Calculated properties

orthorhombic strontium peroxide [Cmcm], (100) facet, t_film = 5.2 Å | DFT-LDA (remark: doubtful: it includes the strain energy of another functional's geometry) | surface energy: 0.53 J/m2
triclinic ordered ZnP0.5Sb0.75As0.75 [P1] | r²SCAN | mean distance from As to its 4 nearest neighbours: 2.417 Å
GaAl3N4 [I-42m], neutral H interstitial, 40-atom cell | r²SCAN | largest shift of a host atom: 0.152 Å
Hf6CN [P-31c], neutral H interstitial, 32-atom cell | r²SCAN | density of states within about 0.4 eV of the Fermi level: 0.606 states/eV per atom
trigonal AsGaRa [P3m1], (11-20) facet, t_film = 8.7 Å | HISS | computed band gap: 0.62 eV
Ir6Mg5Ti, slab cut parallel to the (001) plane, around 13 Å thick, {110} surface in the parent cubic setting, substitutional Zn on the outermost Mg sites | r²SCAN | work function: 4.37 eV
monoclinic copper sulfate [P2_1/m], ultrathin sheet, 1-layer | r2SCAN+D3(BJ) (remark: not the ground state; doubtful) | hole mass (harmonic mean over directions): 3.421 m_e
hexagonal AuInNi2 [P6mm], (10-10) facet, t_film = 5.8 Å | HSE (remark: doubtful: it includes the strain energy of another functional's geometry) | surface energy: 1.17 J/m2
In4PdPt2, slab cut parallel to the (10-11) plane, thickness ≈ 7 Å, indices referred to the ordered cell, Al substituted for the outermost In | r²SCAN (remark: doubtful) | density of states within about 0.2 eV of the Fermi level: 0.335 states/eV per atom
CaF2-type nickel disilicide, substitutional sodium impurity at the nickel site, 1/8 substitution | GGA-PBEsol | density of states within about 0.4 eV of the Fermi level: 0.291 states/eV per atom
tetragonal Co2HfSi2 [I4/mmm] | vdW-DF3-opt2 | density of states within about 0.4 eV of the Fermi level: 0.545 states/eV per atom
trigonal Ba3O9Ta2Ti [P-3m1] | GGA-PBEsol | density of states within about 0.4 eV of the Fermi level: 0.231 states/eV per atom | energy of mixing from BaTiO3 and BaTaO3 in the Pm-3m structure: -38.95 meV/atom
hexagonal GeHf2Sb [P6_3/mmc], neutral germanium on the hafnium site, periodic cell with 32 atoms | TM | density of states within about 0.4 eV of the Fermi level: 0.457 states/eV per atom
tetragonal Ag2CaMg4 [P4_2/mnm], (001) facet, t_film = 11.3 Å | r²SCAN | work function: 3.72 eV
orthorhombic AgN2NaO4 [Fdd2] | HSE (remark: doubtful: it relaxed to a cell whose proportions differ from the given one's by over 8%) | computed smallest direct gap: 4.236 eV
hexagonal CoSnTi [P6_3/mmc], (10-10) facet, t_film = 11.4 Å | HSE | computed band gap: 0.00 eV
TeSe2 [C2/m], sheet, 4 layers | HSE06+D3 | cleavage energy: 0.24 J/m2
K2NaLiPbO4 [Cm] | SevenNet-l3i5 (machine-learned potential) (remark: doubtful: the cell and its end members may not have kept one structure) | energy of mixing from K2Li2PbO4 and K2Na2PbO4 in the C2/m structure: 56.27 meV/atom
monoclinic Cu2S5Sb2 [C2/m], ultrathin sheet, 1-layer | r2SCAN+D3(BJ)-ATM+SOC | formation energy: -0.22 eV/atom
tetragonal RbSbSr [P4/nmm], (100) facet, t_film = 8.4 Å | DFT-LDA | ionization energy: 3.46 eV
monoclinic Al2FeLiO6 [C2/m], (010) facet, t_film = 4.2 Å | HSE (remark: not the ground state) | largest spin moment on one atom: 3.011 μB
cubic CuInSn [F-43m], (110) facet, t_film = 17.8 Å | DFT-LDA (remark: doubtful: it includes the strain energy of another functional's geometry) | surface energy: 0.78 J/m2
rhombohedral potassium hexafluoroiridate(V) [R-3m], (11-20) facet, t_film = 3.8 Å | GGA-PBEsol | work function: 6.68 eV
trigonal ordered Sc2Ni3Si0.5Ge0.5 [P-3m1] | DFT-LDA | density of states within about 0.4 eV of the Fermi level: 0.635 states/eV per atom
orthorhombic Co3Ni2Pt3 [Immm], (010) facet, t_film = 9.3 Å | DFT-LDA | density of states within about 0.2 eV of the Fermi level: 1.466 states/eV per atom | spin polarisation near the Fermi level: -58.94 % | largest spin moment on one atom: 1.919 μB
monoclinic O7Sc2V2 [C2/m], substitutional sulfur impurity at the oxygen site (2-fold site), x_S = 7.14% | OFR2 | net spin moment of the cell: 4 μB | largest spin moment on one atom: 0.968 μB
rhombohedral CMn2Zn [R3m], (11-20) facet, t_film = 7.0 Å | HSE (remark: doubtful: it includes the strain energy of another functional's geometry) | surface energy: 1.73 J/m2
tetragonal GaLa3O [P4/mmm], (110) facet, t_film = 10.7 Å | MACE-MPA-0 (machine-learned potential) | surface energy: 0.68 J/m2
rhombohedral Ir2K3O6 [R-3], substitutional sodium impurity at the potassium site, 1/12 substitution | PET-OMAD-S (machine-learned potential) | substitution energy: 0.36 eV
triclinic ordered Mg2In2.5Ga0.5 [P-1], (001) facet, t_film = 13.5 Å | GGA-PBEsol (remark: doubtful) | density of states within about 0.2 eV of the Fermi level: 0.391 states/eV per atom
VPdTe4, Cr substituting for V in a sheet, 1 in 6 | HSE (remark: doubtful: it includes the strain energy of another functional's geometry) | substitution energy: 1.10 eV
tetragonal CoMnSe2 [P-4m2], ultrathin sheet, layer count 4 | r2SCAN+rVV10 (remark: doubtful: the run may have ended in a false, metastable or unconverged electronic or spin state) | net magnetic moment: 1.43 μB/atom